DFT results

1. (100)-oriented Li$_{2}$AgCd surface in F$\bar{4}$3m, 11.4 Å thick layer: GGA-PBEsol surface energy 0.80 J/m²
2. Hf2ZrMoC4 in C2/m, (010) surface, 4.9 Å film: GGA-PBEsol (remark: doubtful: it includes the strain energy of another functional's geometry) surface energy 3.53 J/m²
3. CdSiBi2 in I-42d, (110) surface, 4.6 Å film: r²SCAN calculated lowest direct bandgap 0.565 eV
4. SnSi2Ge3 in P3m1, neutral Sn-on-Ge antisite (site 2 of 6), 48-atom cell: B3LYP calculated max. energy gap near E$_{F}$ 0.283 eV, calculated gap between the highest occupied and lowest unoccupied levels 0.283 eV
5. (110)-oriented zinc-blende gallium bismuthide surface, 17.9 Å thick layer: GGA-PBEsol surface energy 0.43 J/m²
6. aluminum arsenide (AlAs) in I$\bar{4}$m2, neutral arsenic vacancy (V$_{\mathrm{As}}$), As-rich chemical potentials, 32 atoms per supercell, biaxial ε$_{∥}$ = +1.5% in (001): GGA-PBE defect formation enthalpy ΔH$_{f}$ 4.25 eV
7. Si$_{4}$GeC$_{3}$ in P$\bar{4}$3m, arsenic incorporated on the germanium sublattice (As$_{\mathrm{Ge}}$), substituted fraction x = 1/4: GGA-PBEsol (remark: doubtful: it includes the strain energy of another functional's geometry) substitution energy E$_{sub}$ -1.40 eV
8. PbCdTe2 in R-3m, (11-20) surface, 4.4 Å film: GGA-PBEsol EA 3.93 eV
9. PtS-type platinum(II) oxide, gold incorporated on the platinum sublattice (Au$_{\mathrm{Pt}}$), substituted fraction x = 1/16: SevenNet-0 (machine-learned potential) substitution energy E$_{sub}$ 0.64 eV
10. cesium peroxide (CsO) in Immm: HSE03 calculated band-gap energy 2.96 eV
11. (100)-oriented MoCoNiCu surface in I$\bar{4}$m2, 3.6 Å thick layer: GGA-PBE mean NN distance 2.369 Å, film thickness (nucleus to nucleus) 3.084 Å, shortest interatomic contact 2.313 Å
12. (010)-oriented BaAg$_{2}$SnSe$_{4}$ surface in I222, 11.6 Å thick layer: HSE06@PBE calculated lowest direct bandgap 1.903 eV